Relaxed structures from a DFT study of interstitial O near the interface of orthorhombic Hf0.5Zr0.5O2(100) on amorphous SiO2

They can include metastable forms and reference structures, such as a clean host or a free molecule. Learned potentials proposed many of the starting structures, and made any amorphous part.

A periodic cell (Hf25O175Si37Zr25, charge +1, net moment 1 μB), relaxed in HSE06:
262
Lattice="11.3069 0 0 0.0483 11.343 0 0 0 25.8547" pbc="T T T"
O 9.68 7.973 0.02
O 11.196 10.245 0.058
O 6.735 1.054 0.174
O 2.873 5.992 0.162
O 4.948 7.638 0.236
O 9.303 1.872 0.287
O 0.334 6.766 0.327
O 7.259 8.836 0.262
O 4.892 4.122 0.414
O 2.445 10.913 0.385
Zr 9.107 4.111 0.947
Hf 1.085 4.955 0.938
Zr 2.409 1.821 0.952
Hf 3.55 9.277 1.049
Zr 11.283 8.58 1.203
Zr 4.638 5.832 1.294
Zr 6.822 10.681 1.278
Hf 10.453 0.588 1.438
Hf 5.908 2.768 1.362
Hf 8.219 7.386 1.401
O 4.234 1.606 1.794
O 10.9 3.703 1.848
O 8.78 10.734 1.758
O 6.579 6.194 1.877
O 1.848 8.452 1.895
O 7.68 3.318 2.435
O 2.006 3.399 2.441
O 5.311 10.087 2.412
O 0.917 1.083 2.472
O 8.877 5.6 2.59
O 9.894 7.92 2.565
O 6.472 1.015 2.744
O 3.202 5.581 2.663
O 4.145 7.913 2.66
O 11.017 10.219 2.698
O 0.698 6.144 2.946
O 5.285 4.029 3.01
O 7.477 8.679 2.967
O 9.784 1.619 3.111
O 3.002 10.74 3.051
Zr 4.584 0.505 3.612
Zr 0.245 2.839 3.608
Zr 7.046 5.107 3.643
Zr 2.408 7.319 3.608
Zr 9.252 9.685 3.719
Hf 7.942 1.802 4.015
Hf 3.416 4.069 4.009
Hf 10.294 6.291 4.011
Hf 5.637 8.585 3.957
Hf 1.243 10.872 3.986
O 3.487 1.981 4.472
O 10.335 4.233 4.531
O 5.825 6.529 4.481
O 1.246 8.787 4.516
O 8.094 11.095 4.537
O 5.054 10.336 5.03
O 0.499 1.278 5.053
O 7.296 3.55 5.063
O 2.745 5.808 5.123
O 9.565 8.085 5.057
O 1.666 3.546 5.228
O 8.463 5.816 5.22
O 6.178 1.287 5.326
O 3.942 8.069 5.264
O 10.704 10.37 5.283
O 4.68 4.259 5.709
O 0.168 6.524 5.724
O 6.959 8.818 5.672
O 2.454 11.086 5.73
O 9.163 2.013 5.767
Zr 2.284 1.797 6.27
Zr 9.102 4.073 6.284
Zr 4.57 6.331 6.266
Zr 0.06 8.621 6.267
Zr 6.843 10.881 6.271
Hf 10.357 0.621 6.618
Hf 5.863 2.879 6.639
Hf 1.354 5.132 6.645
Hf 8.112 7.417 6.579
Hf 3.629 9.666 6.596
O 6.418 6.231 7.118
O 1.908 8.55 7.135
O 4.122 1.75 7.168
O 10.932 3.973 7.186
O 8.662 10.838 7.189
O 0.817 1.139 7.647
O 9.872 7.961 7.646
O 5.382 10.235 7.647
O 7.623 3.427 7.722
O 3.136 5.658 7.693
O 8.767 5.682 7.837
O 11.022 10.219 7.843
O 6.509 1.16 7.948
O 1.974 3.4 7.924
O 4.256 7.976 7.865
O 0.748 6.272 8.342
O 7.503 8.564 8.324
O 9.761 1.736 8.443
O 5.246 3.96 8.409
O 3.041 10.819 8.368
Zr 4.706 0.66 8.883
Zr 0.171 2.895 8.94
Zr 6.942 5.204 8.898
Zr 2.482 7.437 8.87
Zr 9.191 9.743 8.885
Hf 10.196 6.413 9.169
Hf 1.199 10.838 9.158
Hf 7.92 1.905 9.332
Hf 3.417 4.063 9.312
Hf 5.688 8.682 9.255
O 5.71 6.611 9.679
O 1.211 8.798 9.658
O 10.308 4.343 9.83
O 3.494 1.972 9.916
O 8.158 11.239 9.973
O 0.541 1.218 10.211
O 9.585 8.152 10.225
O 5.116 10.47 10.227
O 2.733 5.837 10.251
O 7.322 3.679 10.42
O 8.412 5.954 10.399
O 10.675 10.392 10.376
O 3.888 8.199 10.54
O 6.109 1.47 10.565
O 1.614 3.551 10.612
O 7.004 8.988 10.941
O 4.655 4.298 11.035
O 11.308 6.555 11.003
O 9.168 2.165 11.147
O 2.279 10.893 11.14
Zr 4.464 6.41 11.434
Zr 0.096 8.66 11.425
Zr 2.255 1.601 11.506
Zr 9.055 4.27 11.503
Zr 6.587 10.985 11.514
Hf 10.286 0.561 11.674
Hf 1.251 5.286 11.848
Hf 8.224 7.551 11.819
Hf 5.918 3.077 12.102
O 6.388 6.391 12.148
O 1.786 8.25 12.278
Hf 3.327 9.484 12.305
O 10.899 3.971 12.509
O 8.511 11.2 12.633
O 0.454 1.517 12.71
O 3.017 5.859 12.822
O 3.561 1.124 12.93
O 9.876 8.204 12.87
O 10.944 10.342 12.944
O 8.796 5.817 12.976
O 5.137 10.43 13.03
O 6.155 1.248 13.065
O 7.476 3.832 13.217
O 4.629 7.771 13.16
O 1.969 3.374 13.271
O 8.887 0.756 13.481
Si 0.375 2.942 13.467
O 7.295 8.311 13.504
O 4.617 3.485 13.599
Si 6.114 7.263 13.561
Si 4.84 0.546 13.754
O 0.823 5.854 13.777
Si 10.352 9.265 14.026
Si 7.831 5.178 14.144
O 2.7 9.895 14.155
Si 2.297 6.155 14.321
Si 3.238 3.57 14.395
O 6.506 6.051 14.601
O 0.326 8.72 14.805
O 11.109 2.737 14.905
O 9.213 9.594 15.122
O 2.954 4.946 15.178
O 2.557 7.481 15.177
Si 1.889 8.959 15.178
O 4.806 0.706 15.371
O 2.911 2.389 15.454
O 8.709 5.01 15.48
O 0.374 0.317 15.989
Si 11.092 1.794 16.22
Si 4.138 1.848 16.357
O 5.088 3.163 16.532
O 9.535 7.361 16.454
O 9.532 1.618 16.589
Si 9.223 8.947 16.633
Si 9.417 5.776 16.737
O 1.795 9.575 16.686
O 10.806 5.011 17.064
Si 0.558 10.512 17.152
O 0.568 2.643 17.344
O 7.51 3.077 17.336
O 7.801 9.148 17.427
O 10.464 9.696 17.373
Si 6.052 3.584 17.763
O 3.697 1.395 17.85
Si 8.717 2.175 17.865
Si 11.092 3.818 18.14
O 8.628 5.577 18.112
O 6.098 5.157 18.16
O 0.862 11.33 18.514
O 8.118 0.928 18.677
O 9.746 3.098 18.716
Si 7.083 8.916 18.897
O 5.563 2.737 19.045
Si 7.337 5.813 19.017
O 5.47 9.053 19.183
Si 4.251 1.843 19.332
O 7.321 7.384 19.301
O 0.669 4.332 19.355
O 1.297 6.889 19.699
O 7.793 9.961 19.902
Si 8.461 0.057 19.988
Si 0.323 10.929 19.986
O 4.686 0.525 20.128
O 0.569 9.354 20.055
O 10.078 11.218 20.118
O 3.294 2.66 20.369
O 7.464 5.063 20.433
Si 1.172 5.431 20.389
O 3.093 8.718 20.419
Si 1.56 8.225 20.576
Si 4.698 8.789 20.609
O 2.635 5.085 20.939
O 1 0.403 21.153
O 5.083 4.336 21.227
O 7.992 0.887 21.265
Si 3.569 3.886 21.429
O 5.2 7.443 21.359
Si 4.686 0.16 21.71
Si 6.585 4.608 21.706
O 0.187 5.524 21.674
O 5.072 9.937 21.693
O 1.068 7.942 22.099
O 7.234 3.253 22.273
O 3.268 0.412 22.385
Si 7.242 1.657 22.428
O 5.748 1.057 22.528
Si 1.695 0.624 22.576
O 6.499 5.762 22.841
Si 0.452 6.626 22.835
Si 5.47 7.013 22.897
O 3.356 3.635 23.022
O 1.382 2.096 23.171
O 4.096 6.672 23.663
O 10.402 6.767 23.695
O 1.237 10.893 23.691
O 8.077 1.384 23.793
O 6.174 8.208 23.758
O 1.613 6.216 23.866
Si 2.495 2.826 24.133
Si 2.832 6.932 24.668
O 3.299 1.725 24.984
O 2.669 8.457 25.176
Si 7.925 1.89 25.29
Si 10.188 6.434 25.279
Si 5.882 8.665 25.258
Si 1.138 11.08 25.274
O 1.858 3.562 25.491
O 10.675 4.786 25.534
O 5.21 10.087 25.648
O 7.438 3.39 25.657
O 0.585 1.201 25.8
O 8.641 5.886 25.833

A periodic cell (Hf25O175Si37Zr25, charge +1, net moment 1 μB), relaxed in HSE06:
262
Lattice="11.3069 0 0 0.0483 11.343 0 0 0 25.8547" pbc="T T T"
O 9.687 7.975 0.011
O 11.199 10.25 0.051
O 6.742 1.056 0.175
O 2.877 5.993 0.16
O 4.954 7.643 0.232
O 9.312 1.875 0.281
O 0.339 6.769 0.318
O 7.267 8.839 0.255
O 4.902 4.126 0.406
O 2.451 10.914 0.376
Zr 2.417 1.824 0.947
Zr 9.114 4.112 0.939
Hf 1.091 4.959 0.933
Hf 3.557 9.28 1.04
Zr 11.292 8.584 1.192
Zr 4.647 5.834 1.286
Zr 6.832 10.681 1.274
Hf 10.463 0.593 1.432
Hf 5.918 2.772 1.356
Hf 8.228 7.39 1.394
O 4.243 1.611 1.788
O 10.907 3.706 1.842
O 8.79 10.739 1.754
O 6.587 6.201 1.871
O 1.856 8.454 1.887
O 7.69 3.322 2.428
O 2.017 3.404 2.437
O 5.32 10.091 2.406
O 0.927 1.089 2.464
O 8.886 5.605 2.583
O 9.904 7.925 2.556
O 6.481 1.018 2.745
O 3.215 5.586 2.658
O 4.154 7.92 2.655
O 11.03 10.223 2.689
O 0.709 6.147 2.936
O 5.297 4.036 3.003
O 7.487 8.687 2.959
O 3.013 10.748 3.039
O 9.795 1.623 3.106
Zr 4.592 0.509 3.605
Zr 0.256 2.845 3.603
Zr 7.056 5.114 3.636
Zr 2.418 7.324 3.599
Zr 9.265 9.693 3.71
Hf 5.649 8.591 3.95
Hf 7.954 1.808 4.011
Hf 3.429 4.075 4.003
Hf 10.304 6.298 4.002
Hf 1.255 10.88 3.978
O 3.507 1.989 4.467
O 10.347 4.242 4.523
O 5.839 6.537 4.474
O 1.262 8.796 4.507
O 8.111 11.102 4.536
O 0.515 1.285 5.041
O 9.577 8.092 5.048
O 5.072 10.344 5.025
O 7.309 3.559 5.057
O 2.759 5.815 5.114
O 1.681 3.552 5.221
O 8.474 5.826 5.213
O 6.198 1.295 5.334
O 3.957 8.077 5.258
O 10.715 10.378 5.269
O 4.697 4.266 5.702
O 0.185 6.534 5.71
O 6.973 8.826 5.667
O 2.476 11.095 5.719
O 9.179 2.025 5.757
Zr 2.304 1.802 6.264
Zr 9.111 4.083 6.276
Zr 4.584 6.341 6.26
Zr 0.078 8.63 6.252
Zr 6.86 10.889 6.269
Hf 10.375 0.632 6.606
Hf 5.875 2.889 6.639
Hf 1.368 5.141 6.634
Hf 8.124 7.426 6.571
Hf 3.655 9.676 6.591
O 6.43 6.245 7.111
O 1.924 8.577 7.13
O 4.14 1.763 7.173
O 10.944 3.985 7.172
O 8.675 10.855 7.198
O 0.836 1.142 7.623
O 9.884 7.975 7.636
O 5.406 10.246 7.647
O 7.637 3.439 7.72
O 3.149 5.665 7.679
O 8.778 5.697 7.83
O 11.042 10.221 7.814
O 1.984 3.408 7.917
O 4.274 7.989 7.861
O 6.536 1.162 7.965
O 0.758 6.287 8.323
O 7.518 8.585 8.325
O 9.779 1.751 8.426
O 5.258 3.976 8.404
O 3.08 10.828 8.36
Zr 4.735 0.669 8.896
Zr 0.174 2.917 8.922
Zr 6.949 5.225 8.895
Zr 2.498 7.441 8.857
Zr 9.219 9.744 8.87
Hf 1.235 10.82 9.122
Hf 10.209 6.436 9.159
Hf 7.935 1.936 9.339
Hf 3.428 4.066 9.306
Hf 5.704 8.704 9.267
O 5.719 6.63 9.678
O 1.231 8.785 9.655
O 10.337 4.388 9.814
O 3.523 1.981 9.933
O 8.31 11.274 10.065
O 0.565 1.213 10.157
O 2.734 5.84 10.234
O 9.587 8.169 10.225
O 5.154 10.496 10.237
O 10.746 10.37 10.323
O 7.33 3.708 10.411
O 8.419 5.981 10.39
O 3.893 8.213 10.54
O 6.162 1.495 10.578
O 1.612 3.548 10.599
O 4.654 4.312 11.024
O 11.316 6.579 10.995
O 7.008 8.997 10.958
O 9.238 2.245 11.081
O 2.288 10.898 11.111
Zr 4.46 6.414 11.427
Zr 0.091 8.658 11.427
Hf 10.28 0.574 11.511
Zr 2.241 1.604 11.492
Zr 9.06 4.305 11.486
Zr 6.616 11.016 11.579
Hf 1.238 5.281 11.83
Hf 8.21 7.557 11.829
Hf 5.913 3.099 12.109
O 6.378 6.353 12.146
O 1.774 8.293 12.289
Hf 3.337 9.502 12.28
O 10.885 3.994 12.502
O 0.393 1.531 12.639
O 8.398 0.451 12.653
O 2.987 5.876 12.798
O 9.864 8.224 12.871
O 10.741 10.451 12.903
O 3.458 1.105 12.972
O 8.789 5.817 12.981
O 5.107 10.447 13.034
O 6.033 1.297 13.089
O 7.496 3.809 13.215
O 4.629 7.747 13.164
O 8.101 10.644 13.151
O 1.934 3.375 13.265
Si 0.342 2.933 13.437
O 7.293 8.233 13.543
O 4.574 3.513 13.577
Si 6.099 7.204 13.572
O 0.791 5.878 13.746
Si 4.753 0.546 13.775
Si 10.264 9.339 14.011
Si 7.837 5.155 14.147
O 2.717 9.928 14.137
Si 2.26 6.182 14.295
Si 3.204 3.592 14.388
O 6.484 5.984 14.604
O 0.306 8.855 14.724
O 11.078 2.704 14.873
O 2.498 7.513 15.143
Si 1.866 9.007 15.138
O 2.917 4.976 15.156
O 9.187 9.572 15.185
O 4.743 0.703 15.394
O 2.886 2.427 15.465
O 8.714 4.997 15.485
O 0.339 0.3 15.982
Si 11.063 1.781 16.201
Si 4.102 1.866 16.369
O 5.075 3.165 16.545
O 9.567 7.336 16.478
O 9.502 1.616 16.572
Si 9.42 5.754 16.748
Si 9.236 8.913 16.676
O 1.786 9.582 16.662
O 10.805 4.985 17.074
Si 0.551 10.505 17.152
O 0.551 2.621 17.323
O 7.496 3.066 17.352
O 10.476 9.671 17.406
O 7.816 9.104 17.47
Si 6.039 3.577 17.778
O 3.659 1.415 17.862
Si 8.703 2.156 17.866
Si 11.089 3.788 18.142
O 8.621 5.562 18.119
O 6.094 5.148 18.184
O 0.862 11.33 18.508
O 8.117 0.898 18.67
O 9.742 3.068 18.718
Si 7.092 8.887 18.934
Si 7.341 5.793 19.038
O 5.55 2.725 19.055
O 5.476 9.025 19.191
Si 4.234 1.838 19.341
O 0.67 4.298 19.358
O 7.333 7.359 19.353
O 1.272 6.869 19.687
O 7.788 9.949 19.932
Si 8.462 0.043 19.992
O 0.578 9.348 20.045
Si 0.326 10.922 19.98
O 4.667 0.511 20.125
O 10.08 11.203 20.121
O 3.287 2.654 20.388
O 7.476 5.027 20.445
Si 1.166 5.412 20.382
O 3.09 8.681 20.403
Si 1.552 8.204 20.561
Si 4.69 8.764 20.608
O 2.637 5.086 20.927
O 1.005 0.399 21.145
O 5.083 4.336 21.231
O 8.002 0.897 21.257
Si 3.567 3.89 21.432
O 5.198 7.424 21.363
Si 4.679 0.142 21.706
Si 6.586 4.593 21.718
O 0.19 5.502 21.674
O 5.051 9.917 21.689
O 1.063 7.927 22.085
O 7.218 3.238 22.299
O 3.268 0.406 22.39
Si 7.241 1.641 22.431
O 5.754 1.027 22.521
Si 1.695 0.623 22.57
O 6.506 5.753 22.848
Si 0.454 6.613 22.828
Si 5.475 7.003 22.901
O 3.352 3.647 23.026
O 1.385 2.097 23.164
O 4.102 6.664 23.668
O 10.404 6.76 23.687
O 1.233 10.894 23.684
O 8.08 1.364 23.794
O 6.18 8.204 23.753
O 1.617 6.213 23.861
Si 2.495 2.827 24.129
Si 2.834 6.93 24.664
O 3.303 1.727 24.977
O 2.673 8.457 25.169
Si 7.933 1.887 25.285
Si 10.192 6.434 25.272
Si 5.889 8.668 25.251
Si 1.142 11.083 25.267
O 1.861 3.562 25.488
O 10.681 4.787 25.528
O 7.447 3.389 25.648
O 5.218 10.091 25.641
O 0.592 1.204 25.794
O 8.646 5.888 25.827

A periodic cell (Hf25O175Si37Zr25), relaxed in HSE06:
262
Lattice="11.3069 0 0 0.0483 11.343 0 0 0 25.8547" pbc="T T T"
O 9.695 7.979 0.025
O 11.207 10.248 0.059
O 6.747 1.062 0.183
O 2.889 5.996 0.161
O 4.963 7.643 0.24
O 9.316 1.884 0.286
O 0.355 6.781 0.322
O 7.275 8.845 0.261
O 4.906 4.134 0.412
O 2.457 10.918 0.383
Zr 2.414 1.83 0.964
Zr 9.12 4.122 0.96
Hf 1.101 4.974 0.963
Hf 3.564 9.288 1.06
Zr 11.297 8.588 1.213
Zr 4.651 5.837 1.307
Zr 6.835 10.687 1.29
Hf 10.463 0.599 1.444
Hf 5.916 2.782 1.371
Hf 8.23 7.395 1.409
O 4.243 1.619 1.794
O 8.792 10.747 1.759
O 10.914 3.711 1.851
O 6.593 6.204 1.878
O 1.864 8.459 1.891
O 7.689 3.328 2.438
O 5.318 10.092 2.413
O 0.93 1.091 2.467
O 2.017 3.404 2.451
O 8.889 5.611 2.593
O 9.904 7.931 2.57
O 3.199 5.586 2.658
O 4.157 7.917 2.664
O 11.03 10.231 2.697
O 6.476 1.023 2.752
O 0.705 6.157 2.937
O 5.293 4.053 3.004
O 7.487 8.697 2.963
O 3.016 10.752 3.041
O 9.794 1.631 3.107
Zr 4.593 0.513 3.623
Zr 0.256 2.85 3.623
Zr 2.424 7.33 3.621
Zr 7.06 5.121 3.658
Zr 9.268 9.698 3.73
Hf 7.952 1.816 4.026
Hf 3.429 4.082 4.023
Hf 10.306 6.304 4.022
Hf 5.651 8.597 3.969
Hf 1.258 10.884 3.991
O 3.516 1.997 4.475
O 10.352 4.251 4.527
O 5.838 6.543 4.478
O 1.261 8.8 4.507
O 8.111 11.109 4.54
O 0.517 1.287 5.038
O 5.072 10.351 5.036
O 7.304 3.566 5.062
O 2.759 5.821 5.121
O 9.576 8.098 5.06
O 1.687 3.553 5.236
O 8.479 5.83 5.223
O 6.2 1.3 5.344
O 3.955 8.085 5.266
O 10.721 10.38 5.274
O 9.182 2.035 5.748
O 4.696 4.273 5.711
O 0.194 6.541 5.714
O 6.974 8.832 5.67
O 2.484 11.1 5.721
Zr 2.309 1.805 6.29
Zr 9.113 4.088 6.3
Zr 4.577 6.351 6.284
Zr 0.081 8.636 6.271
Zr 6.859 10.897 6.294
Hf 10.37 0.641 6.614
Hf 8.123 7.435 6.594
Hf 3.658 9.687 6.618
Hf 5.863 2.89 6.663
Hf 1.363 5.14 6.66
O 6.428 6.251 7.112
O 1.927 8.587 7.134
O 4.135 1.768 7.198
O 10.945 3.994 7.175
O 8.677 10.856 7.194
O 0.835 1.139 7.609
O 9.892 7.979 7.643
O 7.63 3.452 7.719
O 3.147 5.666 7.688
O 5.411 10.251 7.665
O 8.776 5.708 7.841
O 11.037 10.227 7.82
O 1.977 3.405 7.944
O 4.272 7.991 7.864
O 6.528 1.172 7.975
O 0.761 6.299 8.325
O 7.522 8.588 8.326
O 9.776 1.771 8.388
O 5.248 3.974 8.418
O 3.086 10.836 8.379
Zr 6.943 5.238 8.912
Zr 2.504 7.442 8.874
Zr 9.231 9.748 8.887
Zr 4.753 0.664 8.956
Zr 0.164 2.893 8.958
Hf 1.227 10.826 9.141
Hf 10.214 6.447 9.178
Hf 7.943 1.952 9.348
Hf 3.423 4.049 9.344
Hf 5.708 8.716 9.297
O 1.223 8.777 9.648
O 5.699 6.623 9.677
O 10.343 4.405 9.811
O 3.535 1.975 9.999
O 8.325 11.313 10.026
O 0.593 1.206 10.13
O 2.732 5.839 10.248
O 9.598 8.175 10.238
O 10.729 10.37 10.339
O 5.207 10.511 10.27
O 7.322 3.726 10.408
O 8.42 5.996 10.397
O 3.901 8.227 10.544
O 6.213 1.495 10.608
O 1.605 3.544 10.625
O 6.98 8.936 10.948
O 9.27 2.268 11.029
O 4.661 4.324 11.035
O 11.327 6.576 11.002
O 2.27 10.855 11.103
Zr 4.455 6.424 11.44
Zr 0.131 8.679 11.443
Zr 2.171 1.557 11.512
Zr 9.06 4.301 11.472
Hf 10.043 0.45 11.62
Zr 6.722 10.992 11.67
Hf 1.23 5.277 11.847
Hf 8.233 7.574 11.851
Hf 5.902 3.08 12.1
O 6.379 6.362 12.148
O 1.825 8.258 12.286
Hf 3.345 9.519 12.316
O 10.865 4.009 12.517
O 8.553 10.436 12.483
O 0.279 1.506 12.605
O 8.374 0.494 12.818
O 2.998 5.833 12.821
O 9.926 8.18 12.884
O 11.006 10.364 12.938
O 3.391 0.954 12.993
O 8.776 5.81 12.981
O 5.973 1.297 13.091
O 5.168 10.401 13.085
O 7.475 3.797 13.217
O 4.624 7.737 13.18
O 1.889 3.297 13.271
Si 0.28 2.891 13.417
O 4.513 3.438 13.553
Si 6.102 7.205 13.573
O 7.297 8.235 13.563
Si 4.735 0.504 13.783
O 0.799 5.865 13.765
Si 10.341 9.31 14.001
Si 7.822 5.145 14.136
O 2.724 9.864 14.187
Si 2.272 6.142 14.314
Si 3.159 3.53 14.38
O 6.473 5.976 14.604
O 0.307 8.759 14.818
O 11.038 2.686 14.869
O 9.213 9.617 15.124
O 2.893 4.91 15.165
O 2.521 7.453 15.196
Si 1.874 8.944 15.186
O 4.736 0.671 15.408
O 2.86 2.375 15.477
O 8.704 4.993 15.476
O 0.358 0.302 15.992
Si 11.058 1.775 16.202
Si 4.092 1.835 16.367
O 9.515 7.362 16.445
O 5.061 3.142 16.532
O 9.507 1.587 16.605
Si 9.219 8.952 16.617
Si 9.404 5.778 16.72
O 1.787 9.56 16.702
O 10.798 5.025 17.061
Si 0.548 10.498 17.152
O 0.536 2.645 17.312
O 7.489 3.064 17.337
O 7.795 9.153 17.421
O 10.454 9.685 17.389
Si 6.028 3.575 17.752
O 3.661 1.404 17.874
Si 8.699 2.169 17.87
Si 11.078 3.821 18.122
O 6.08 5.151 18.143
O 8.612 5.574 18.096
O 0.852 11.328 18.512
O 8.101 0.937 18.705
O 9.731 3.104 18.706
Si 7.081 8.915 18.887
O 5.541 2.748 19.049
Si 7.32 5.808 18.995
O 5.47 9.064 19.186
Si 4.236 1.849 19.343
O 0.656 4.33 19.343
O 7.301 7.378 19.283
O 1.286 6.89 19.695
O 7.799 9.948 19.902
Si 8.457 0.048 19.999
Si 0.321 10.933 19.986
O 4.689 0.534 20.137
O 0.574 9.36 20.064
O 10.075 11.22 20.127
O 3.284 2.658 20.391
O 7.448 5.06 20.413
Si 1.162 5.428 20.379
O 3.096 8.708 20.417
Si 1.56 8.223 20.574
Si 4.7 8.793 20.61
O 2.628 5.085 20.926
O 0.997 0.412 21.154
O 5.072 4.345 21.237
O 7.987 0.858 21.288
Si 3.558 3.893 21.439
O 5.211 7.451 21.362
Si 4.682 0.166 21.717
Si 6.581 4.609 21.696
O 0.189 5.522 21.674
O 5.063 9.942 21.697
O 1.071 7.939 22.096
O 7.231 3.249 22.251
O 3.263 0.421 22.386
Si 7.239 1.656 22.436
O 5.744 1.06 22.541
Si 1.69 0.634 22.579
O 6.513 5.765 22.831
Si 0.462 6.623 22.838
Si 5.483 7.017 22.9
O 3.343 3.652 23.031
O 1.378 2.107 23.173
O 4.11 6.671 23.662
O 10.415 6.767 23.699
O 1.237 10.901 23.692
O 8.078 1.401 23.8
O 6.187 8.21 23.761
O 1.631 6.22 23.86
Si 2.489 2.835 24.145
Si 2.847 6.936 24.671
O 3.297 1.73 24.983
O 2.69 8.464 25.171
Si 7.934 1.902 25.301
Si 10.203 6.441 25.288
Si 5.895 8.671 25.264
Si 1.147 11.086 25.278
O 1.862 3.57 25.505
O 10.691 4.799 25.546
O 5.224 10.094 25.649
O 7.449 3.402 25.663
O 0.594 1.206 25.799
O 8.654 5.895 25.836
